Ge1 Mg2 N4 Si1 (Pc), neutral antisite silicon on the germanium sublattice (SiGe), 32-atom cell, from the pure elements by MACE-MPA-0 (machine-learned potential) → formation enthalpy -2.37 eV
Al3 As2 P1 (I4̄m2), neutral arsenic-site vacancy (VAs), 54-atom cell, from the pure elements by PET-OMat-S (machine-learned potential) → formation enthalpy 3.67 eV
B1 Cr1 (Cmcm), neutral chromium-site vacancy (VCr), 24-atom cell, Cr-rich by PBEsol → formation enthalpy 2.67 eV
In1 K1 Te2 (I4/mcm), neutral tellurium-site vacancy (VTe), 32-atom cell, from the pure elements by r2SCAN → formation enthalpy 2.23 eV